Crystal	Space group	Case	Method	Result
WIr2	Cmcm, No. 63	-	r2SCAN	magnetic moment 0.00 μB per atom
Na2AuIn	Cmcm, No. 63	-	r2SCAN	density 6.00 g/cm³; cohesive energy 2.24 eV/atom; states at Fermi level 0.372 per eV per atom
LuMgV2O6	P21, No. 4	-	r2SCAN+U	density 6.41 g/cm³; energy above competing phases 48 meV/atom
CsHgBi	I-4m2, No. 119	no spin	PBE	density 5.23 g/cm³; cohesive energy 1.40 eV/atom
Na2Ti2TeO8	C2/m, No. 12	-	r2SCAN+rVV10	density 4.05 g/cm³; energy above competing phases 22 meV/atom; cohesive energy 5.31 eV/atom
Ag5Mn4O10	P1, No. 1	-	r2SCAN+U	largest atomic moment 3.34 μB; magnetisation 0.67 T; lead of parallel spins over the best other order 5 meV per magnetic atom
UB	C2/m	-	PBEsol, harmonic	lowest optical phonon at Γ (negative if imaginary) by PBEsol 99 cm⁻¹; highest phonon at Γ without the LO shift by PBEsol 911 cm⁻¹; lowest phonon among the waves that double the cell (negative if imaginary) by PBEsol 60 cm⁻¹; most imaginary phonon (negative, or 0 if there is none) by PBEsol 0 cm⁻¹; top of the phonon spectrum by PBEsol 911 cm⁻¹; mean phonon frequency by PBEsol 371 cm⁻¹
Na3Cd2Cl7	R-3m, No. 166	-	DD-r2SCANH with spin-orbit coupling	calculated band gap 6.17 eV